First-principles data

Q: What does GGA-PBE give for TaWMoP3 (tantalum tungsten molybdenum phosphide) (space group #38)?
A: The DOS near EF (about ±0.2 eV) is 0.416 states/eV per atom.

Task: estimate the GGA-PBEsol result for the point defect Cd_Al in ordered Ga0.75Al0.25N (space group #156) (doped at 1 in 4, biaxially strained by +3% in the (0001) plane).
Answer: maximum site-projected spin moment 0.140 μ_B

Task: estimate the PBEsol+D3(BJ) result for the point defect V_Ge⁰ in quartz-type GeO2 (27-atom supercell).
Answer: cell spin magnetic moment 4 μ_B and maximum site-projected spin moment 0.618 μ_B

Q: What does GGA-PBE give for CaPbHf2O6 (calcium lead hafnium oxide) (space group #121)?
A: The V/N is 13.6 A^3/atom.

Task: estimate the LAK result for the point defect Y_Hf (next to 4 C and 2 N) in Hf4C3N (space group #221) (Y doping level: 12.5%).
Answer: DOS near EF (about ±0.4 eV) 0.128 states/eV per atom

Q: What does GGA-PBE give for the (100) face of ZrPtSi2 (zirconium platinum silicide) (space group #31) (12.3 Å thick layer)?
A: The mean nearest-neighbour distance is 2.555 Å, the slab thickness between the outermost nuclei is 10.41 Å and the shortest interatomic distance is 2.464 Å.

Task: estimate the MACE-MPA-0 (machine-learned potential) result for the (110) face of Fe-Co-Au compound Fe2CoAu (space group #47) (6.4 Å thick layer).
Answer: surface formation energy 1.40 J m-2

Q: What does GGA-PBEsol give for ordered YTa0.5Nb0.5O4 (space group #1)?
A: The bulk elastic modulus is 157 GPa.